| crystal | space group | case | functional | plasma energy of the free electrons [eV] |
|---|---|---|---|---|
| Ti5O4N3 | C2/m | - | r²SCAN, from the optical spectrum | 3.72 |
| rock salt terbium monotelluride | - | - | r²SCAN+rVV10, from the optical spectrum | 6.04 |
| Bi2Li4O | I4/mmm | - | r²SCAN, from the optical spectrum | 6.65 |
| Al8Li63N8 | P3m1 | wavelength: 800, thickness: 10 | r²SCAN, from the optical spectrum | 5.13 |
| ordered LaSe0.75S0.25 | Pm-3m | - | r²SCAN+rVV10, from the optical spectrum | 5.52 |
| Cu13Al3 | Amm2 | - | r²SCAN, from the optical spectrum | 7.14 |
| W2TiO6F3 | P3m1 | wavelength: 555, thickness: 200 | PBEsol, from the optical spectrum | 2.99 |
| In2Ge2O6F | Fd-3m | - | r²SCAN+rVV10, from the optical spectrum | 1.83 |
| CsCl-type InPd | - | - | r²SCAN, from the optical spectrum | 7.99 |
| Li4ScZn12Al12 | I-43m | - | r²SCAN, from the optical spectrum | 3.86 |
| Al6Pt2Pd | P-3m1 | wavelength: 532, thickness: 10 | PBEsol, from the optical spectrum | 7.46 |
| Hf2MgYN4 | Imma | - | r²SCAN, from the optical spectrum | 4.83 |
| BSb3N | P321 | wavelength: 633, thickness: 10 | PBEsol, from the optical spectrum | 1.96 |
| Sn4Y9S10 | Cmmm | - | r²SCAN, from the optical spectrum | 4.03 |
| Ta2As | P4/nmm | - | r²SCAN+rVV10, from the optical spectrum | 4.55 |
| LuMg2S3 | P-3m1 | - | r²SCAN+rVV10, from the optical spectrum | 3.65 |
| SnInS2 | R-3m | - | r²SCAN+rVV10, from the optical spectrum | 4.96 |
| Al4Ga4Cu3Ni | P-43m | wavelength: 633, thickness: 10 | PBEsol, from the optical spectrum | 7.91 |
| SrLiO | P4/nmm | wavelength: 633, thickness: 10 | PBEsol, from the optical spectrum | 2.75 |
| NaCl-type lutetium monotelluride | - | - | r²SCAN+rVV10, from the optical spectrum | 6.21 |
| LuNi2O4 | Fd-3m | - | r²SCAN, from the optical spectrum | 1.64 |
| La8Ti3W13O51 | P3m1 | wavelength: 633, thickness: 10 | r²SCAN, from the optical spectrum | 2.75 |
| Zr3Sc2N4 | P-3m1 | - | r²SCAN, from the optical spectrum | 2.81 |
| GaIn8Ag3 | C2 | - | r²SCAN, from the optical spectrum | 4.83 |
| SnAuPtMg2Sb | R3m | wavelength: 633, thickness: 10 | PBEsol, from the optical spectrum | 6.01 |
| Na2Au2Zn | I4/mmm | wavelength: 633, thickness: 10 | PBEsol, from the optical spectrum | 6.66 |
| Y5Ge2Te2 | Cmce | - | r²SCAN, from the optical spectrum | 1.97 |
| Sc2Bi2La2Sr3O7 | I4/mmm | - | r²SCAN, from the optical spectrum | 3.61 |
| YTe3 (yttrium tritelluride) | P21/m | wavelength: 795, thickness: 10 | r²SCAN+rVV10, from the optical spectrum | 2.64 |
| Sc2Si3 | P6/mmm | - | r²SCAN, from the optical spectrum | 3.76 |
| MgCd3 | Pm-3m | - | r²SCAN, from the optical spectrum | 9.26 |
| CuPbOTe | P4/nmm | - | r²SCAN, from the optical spectrum | 3.20 |